Computed values

Pb$_4$S$_3$Se (space group Fmm2), neutral antisite S on the Se sublattice (SSe), 32 atoms/cell by HSE06 -> calculated largest gap near E$_F$ 0.711 eV, calculated highest occupied to lowest unoccupied eigenvalue gap 0.711 eV